First-principles data

Calculations on an In atom (with a share of the trapped electrons; neighbours O at 2.13, 2.15 and 2.18 Å; nearest metal Ga at 2.95 Å; 4.61 Å from the defect) at interstitial H (charge -1; as a hydroxyl; nearest metals Ga at 2.2 Å, Ga at 2.5 Å, Ga at 2.7 Å, Zn at 2.8 Å and In at 3.0 Å) in glassy InGaZnO4 with r2SCAN ΔSCF (remark: not checked against measurements; a learned potential made the glass; metals trap two of the electrons, and in HSE06 such forms are almost never as stable as charge +1; includes a lasting rearrangement of the glass; without the cell's charged background, about 0.2 eV higher per unit of positive charge) yield an In 3d chemical shift in binding energy, referenced to the average of all In sites in the defect-free film of -0.34 eV.

Calculations on an In atom (neighbours O at 2.12, 2.13, 2.15, 2.16 and 2.20 Å; nearest metal Zn at 3.05 Å; 2.19 Å from the defect) at an O vacancy (charge +2; the missing O was bonded to 1 In, 1 Ga and 2 Zn; nearest metals In at 2.2 Å, Zn at 2.6 Å, Zn at 2.8 Å, Ga at 2.9 Å and Zn at 3.0 Å) in amorphous In-Ga-Zn oxide (In:Ga:Zn = 5:1:6) with HSE06 ΔSCF on r2SCAN geometries (remark: not checked against measurements; a learned potential made the glass; the structure isn't a minimum in HSE06; without the cell's charged background, about 0.2 eV higher per unit of positive charge) yield an In 3d chemical shift in binding energy, referenced to the average of all In sites in the defect-free film of 0.58 eV.

With r2SCAN ΔSCF, we obtain for an In atom (with a share of the trapped electrons; neighbours O at 2.08, 2.13 and 2.17 Å; nearest metal In at 2.84 Å; 1.72 Å from the defect) at an O vacancy (charge 0; the missing O was bonded to 2 In and 2 Zn; nearest metals In at 1.7 Å, In at 2.2 Å, Zn at 2.2 Å, Zn at 2.6 Å and In at 3.4 Å) in a-In–Ga–Zn–O with cation ratio In:Ga:Zn = 4:2:3 (remark: not checked against measurements; a learned potential made the glass) an In 3d chemical shift in binding energy, referenced to the average of all In sites in the defect-free film of -0.29 eV.

With LAK ΔSCF on r2SCAN geometries, we obtain for an In atom (neighbours O at 2.07, 2.08, 2.14, 2.17 and 2.23 Å; nearest metal In at 3.26 Å) in a-In–Ga–Zn–O with cation ratio In:Ga:Zn = 2:1:2 (defect-free, melt-quenched sample 2) (remark: not checked against measurements; a learned potential made the glass) an In 3d chemical shift in binding energy, referenced to the average of all In sites in the defect-free film of -0.03 eV.

With HSE06 ΔSCF on r2SCAN geometries, we obtain for an In atom (neighbours O at 2.07, 2.15, 2.15, 2.27, 2.29 and 2.31 Å; nearest metal Zn at 3.17 Å) in a-In–Ga–Zn–O with cation ratio In:Ga:Zn = 2:2:1 (defect-free, melt-quenched sample 5) (remark: not checked against measurements; a learned potential made the glass) an In 3d chemical shift in binding energy, referenced to the average of all In sites in the defect-free film of -0.24 eV.

With HSE06 ΔSCF on r2SCAN geometries, we obtain for an In atom (with a share of the trapped electrons; neighbours O at 2.09, 2.21, 2.27 and 2.51 Å; nearest metal In at 2.77 Å; 4.6 Å from the defect) at interstitial H (charge -1; as a hydroxyl; nearest metals Ga at 2.4 Å, Ga at 2.7 Å, In at 2.7 Å, Ga at 2.9 Å and Ga at 3.6 Å) in amorphous In-Ga oxide (In:Ga = 1:5) (remark: not checked against measurements; a learned potential made the glass; metals trap two of the electrons, and in HSE06 such forms are almost never as stable as charge +1; includes a lasting rearrangement of the glass; without the cell's charged background, about 0.2 eV higher per unit of positive charge) an In 3d chemical shift in binding energy, referenced to the average of all In sites in the defect-free film of -0.47 eV.

With r2SCAN ΔSCF on HSE06 geometries, we obtain for an In atom (bonded to 4 O at 2.08 to 2.29 Å and 1 In at 3.00 Å; 2.0 Å from the defect's centre; 6.0 Å into the amorphous InGaZnO4 from the interface) at an O vacancy (charge 0; 6.4 Å into the amorphous InGaZnO4 from the interface) in a stack of a-Al2O3/a-InGaZnO4 stack (remark: atoms' shifts narrowly missed their lab check; one small model of the interface) an In 3d CLS vs. the same atom with the defect absent of -0.34 eV.

With LAK ΔSCF on r2SCAN geometries, we obtain for an In atom (neighbours O at 2.16, 2.19, 2.20, 2.21 and 2.25 Å; H at 1.81 Å; nearest metal In at 3.24 Å; 1.81 Å from the defect) at interstitial H (charge -1; as H on metal; nearest metals In at 1.8 Å, In at 2.1 Å, In at 3.1 Å, In at 3.5 Å and In at 3.7 Å) in amorphous In-Ga mixed oxide with a molar In-to-Ga ratio of 3:1 (remark: not checked against measurements; a learned potential made the glass; usually not the lowest form at this charge; without the cell's charged background, about 0.2 eV higher per unit of positive charge) an In 3d chemical shift in binding energy, referenced to the average of all In sites in the defect-free film of -0.61 eV.

With r2SCAN ΔSCF, we obtain for an In atom (neighbours O at 2.06, 2.09, 2.12 and 2.30 Å; H at 1.85 Å; nearest metal Ga at 3.11 Å; 1.85 Å from the defect) at an O vacancy holding two H (charge 0; as two H on metals; the missing O was bonded to 4 In; nearest metals In at 1.9 Å, In at 2.4 Å, In at 2.6 Å, In at 3.5 Å and In at 3.6 Å) in a-In–Ga–Zn–O with cation ratio In:Ga:Zn = 2:1:1 (remark: not checked against measurements; a learned potential made the glass; includes a lasting rearrangement of the glass) an In 3d chemical shift in binding energy, referenced to the average of all In sites in the defect-free film of 0.11 eV.

Calculations on an In atom (neighbours O at 2.07, 2.12, 2.12 and 2.28 Å; H at 1.98 and 2.10 Å; nearest metal Zn at 3.14 Å; 1.98 Å from the defect) at an O vacancy holding two H (charge 0; as two H on metals; the missing O was bonded to 3 In; nearest metals In at 2.0 Å, In at 2.1 Å, In at 2.3 Å, In at 2.8 Å and In at 3.3 Å) in amorphous In-Zn mixed oxide with a molar In-to-Zn ratio of 5:1 with r2SCAN ΔSCF (remark: not checked against measurements; a learned potential made the glass) yield an In 3d chemical shift in binding energy, referenced to the average of all In sites in the defect-free film of 0.27 eV.

Calculations on an In atom (with a share of the trapped electrons; neighbours O at 2.09, 2.18, 2.32, 2.57 and 2.61 Å; nearest metal Zn at 2.78 Å; 1.91 Å from the defect) at an O vacancy (charge 0; the missing O was bonded to 1 In and 2 Zn; nearest metals Zn at 1.6 Å, Zn at 1.7 Å, In at 1.9 Å, Zn at 3.0 Å and Zn at 3.0 Å) in a-In–Ga–Zn–O with cation ratio In:Ga:Zn = 1:3:6 with r2SCAN ΔSCF (remark: not checked against measurements; a learned potential made the glass) yield an In 3d chemical shift in binding energy, referenced to the average of all In sites in the defect-free film of -0.11 eV.

With r2SCAN ΔSCF, we obtain for H at an interstitial site paired with substitutional Al on the In site in cubic In2O3 (charge +1, on the In site with 6 O at 2.18 Å, atom: In with 6 O at 2.10 to 2.62 Å, 3.4 Å from the defect) (remark: such values missed their lab check, which had only other elements) an In 3d BE shift referenced to the same crystallographic site in the pristine host of 0.66 eV, a ΔEB(In 3d) relative to the perfect-crystal In site average of 0.68 eV, an initial-state In 3d binding-energy shift with respect to the corresponding site in the pristine crystal of 0.67 eV and a final-state term of the In 3d CLS (referenced to the equivalent site in the defect-free bulk) of -0.01 eV.

Calculations on an In atom (neighbours O at 2.06, 2.11, 2.12, 2.16 and 2.28 Å; nearest metal In at 3.09 Å) in a-In–Ga–Zn–O with cation ratio In:Ga:Zn = 10:1:1 (defect-free, melt-quenched sample 1) with HSE06 ΔSCF on r2SCAN geometries (remark: not checked against measurements; a learned potential made the glass) yield an In 3d chemical shift in binding energy, referenced to the average of all In sites in the defect-free film of 0.06 eV.

With HSE06 ΔSCF on r2SCAN geometries, we obtain for an In atom (with a share of the trapped electrons; neighbours O at 2.10, 2.16, 2.21 and 2.26 Å; nearest metal Ga at 2.53 Å; 4.94 Å from the defect) at interstitial H (charge -1; as a hydroxyl; nearest metals Ga at 2.6 Å, In at 2.6 Å, In at 2.6 Å, In at 2.7 Å and In at 3.2 Å) in amorphous In-Ga mixed oxide with a molar In-to-Ga ratio of 1:1 (remark: not checked against measurements; a learned potential made the glass; it may ionize in a larger cell; metals trap two of the electrons, and in HSE06 such forms are almost never as stable as charge +1; without the cell's charged background, about 0.2 eV higher per unit of positive charge) an In 3d chemical shift in binding energy, referenced to the average of all In sites in the defect-free film of -0.72 eV.

With HSE06 ΔSCF on r2SCAN geometries, we obtain for an In atom (with a share of the trapped electrons; neighbours O at 2.12, 2.16, 2.29 and 2.36 Å; nearest metal Zn at 2.80 Å; 4.91 Å from the defect) at an O vacancy holding one H (charge -1; as H on metal; the missing O was bonded to 4 Zn; nearest metals Zn at 1.9 Å, Zn at 2.1 Å, Zn at 2.1 Å, Zn at 2.8 Å and Zn at 3.0 Å) in amorphous In-Ga-Zn oxide (In:Ga:Zn = 1:1:4) (remark: not checked against measurements; a learned potential made the glass; it may ionize in a larger cell; metals trap two of the electrons, and in HSE06 such forms are almost never as stable as charge +1; without the cell's charged background, about 0.2 eV higher per unit of positive charge) an In 3d chemical shift in binding energy, referenced to the average of all In sites in the defect-free film of -0.77 eV.

With PBEsol ΔSCF on HSE06 geometries, we obtain for an In atom (bonded to 5 O at 1.98 to 2.43 Å; 3.3 Å from the defect's centre; 0.7 Å into the amorphous SiO2 from the interface) at an O vacancy (charge 0; 1.3 Å into the amorphous InGaZnO4 from the interface) in a stack of amorphous SiO2 on amorphous InGaZnO4 (remark: atoms' shifts narrowly missed their lab check; one small model of the interface; includes a wider rearrangement of the stack) an In 3d CLS vs. the same atom with the defect absent of 0.46 eV, an initial-state In 3d binding energy shift relative to the same atom in the defect-free structure of 0.48 eV and an In 3d chemical shift due to final-state effects, relative to the same atom in the defect-free system of -0.02 eV.

With r2SCAN ΔSCF on HSE06 geometries, we obtain for an In atom (bonded to 7 O at 2.16 to 2.44 Å; 2.4 Å into the amorphous InGa3Zn2O8 from the interface) in a stack of a-HfO2/a-InGa3Zn2O8 stack (remark: atoms' shifts narrowly missed their lab check; one small model of the interface) an In 3d binding energy shift relative to the average inside the amorphous InGa3Zn2O8 of 0.18 eV.

With HSE06 ΔSCF on r2SCAN geometries, we obtain for an In atom (neighbours O at 2.09, 2.15, 2.17, 2.20 and 2.30 Å; nearest metal In at 3.20 Å) in amorphous In-Ga-Zn oxide (In:Ga:Zn = 3:1:1) (defect-free, quenched sample 3) (remark: not checked against measurements; a learned potential made the glass) an In 3d chemical shift in binding energy, referenced to the average of all In sites in the defect-free film of 0.46 eV.

With LAK ΔSCF on r2SCAN geometries, we obtain for an In atom (with a share of the trapped electrons; neighbours O at 2.18, 2.22, 2.32 and 2.38 Å; nearest metal Zn at 2.67 Å; 1.62 Å from the defect) at an O vacancy holding one H (charge -1; as H on metal; the missing O was bonded to 3 Ga; nearest metals In at 1.6 Å, Zn at 1.7 Å, In at 2.6 Å, Ga at 2.7 Å and Zn at 3.9 Å) in amorphous In-Ga-Zn oxide (In:Ga:Zn = 1:2:1) (remark: not checked against measurements; a learned potential made the glass; metals trap two of the electrons, and in HSE06 such forms are almost never as stable as charge +1; without the cell's charged background, about 0.2 eV higher per unit of positive charge) an In 3d chemical shift in binding energy, referenced to the average of all In sites in the defect-free film of -0.31 eV.

With LAK ΔSCF on r2SCAN geometries, we obtain for the metal atom (of those within 4 Å) whose 1s level changes most at an O vacancy (charge +2) in amorphous In-Ga-Zn oxide (In:Ga:Zn = 1:1:2) (remark: not checked against measurements; a learned potential made the glass; without the cell's charged background, about 0.2 eV higher per unit of positive charge; most sites include a lasting rearrangement of the glass) an average In 3d binding energy shift for 6 sites occupied by In, with respect to the In average in the defect-free film of 0.12 eV, an In 3d binding energy minus its mean value in the defect-free film (minimum over 6 In sites) of -0.49 eV and a shift in In 3d core-electron binding energy (ΔCEBE) from the In average of the film without defects, maximum of 6 indium sites of 0.43 eV.

With LAK ΔSCF on r2SCAN geometries, we obtain for an In atom (with a share of the trapped electrons; neighbours O at 2.14, 2.19 and 2.20 Å; nearest metal Zn at 2.86 Å; 1.7 Å from the defect) at an O vacancy (charge 0; the missing O was bonded to 1 In and 3 Zn; nearest metals In at 1.7 Å, Zn at 1.8 Å, Zn at 1.9 Å, Zn at 2.3 Å and Zn at 3.4 Å) in amorphous In-Zn mixed oxide with a molar In-to-Zn ratio of 1:3 (remark: not checked against measurements; a learned potential made the glass) an In 3d chemical shift in binding energy, referenced to the average of all In sites in the defect-free film of -0.38 eV.

With r2SCAN ΔSCF, we obtain for an In atom (with a share of the trapped electrons; neighbours O at 2.05, 2.25 and 2.35 Å; H at 2.23 Å; nearest metal In at 2.91 Å; 1.71 Å from the defect) at an O vacancy holding one H (charge -1; as H on metal; the missing O was bonded to 3 In and 1 Ga; nearest metals In at 1.7 Å, Ga at 2.2 Å, In at 2.2 Å, Ga at 2.5 Å and Ga at 3.5 Å) in amorphous In-Ga mixed oxide with a molar In-to-Ga ratio of 2:1 (remark: not checked against measurements; a learned potential made the glass; metals trap two of the electrons, and in HSE06 such forms are almost never as stable as charge +1; without the cell's charged background, about 0.2 eV higher per unit of positive charge) an In 3d chemical shift in binding energy, referenced to the average of all In sites in the defect-free film of -0.12 eV.

Calculations on an In atom (neighbours O at 2.06, 2.15, 2.18 and 2.26 Å; H at 1.94 Å; nearest metal Ga at 2.95 Å; 1.94 Å from the defect) at an O vacancy holding two H (charge 0; as two H on metals; the missing O was bonded to 2 In and 1 Zn; nearest metals In at 2.1 Å, In at 2.1 Å, Zn at 2.2 Å, In at 3.2 Å and Zn at 3.2 Å) in a-In–Ga–Zn–O with cation ratio In:Ga:Zn = 5:1:3 with HSE06 ΔSCF on r2SCAN geometries (remark: not checked against measurements; a learned potential made the glass) yield an In 3d chemical shift in binding energy, referenced to the average of all In sites in the defect-free film of 0.64 eV.

With HSE06 ΔSCF on r2SCAN geometries, we obtain for Hf on Ga's site in CuAu-I ordered InGaAs2 (P-4m2) (In and Ga in alternate (001) planes (the real alloy is mostly random), charge +1, atom: In with 4 As at 2.62 to 2.66 Å, 4.2 Å from the defect) (remark: such values missed their lab check, which had only other elements; one k-point can split like atoms by about 0.3 eV) an In 3d core-level shift relative to the perfect crystal of 0.27 eV.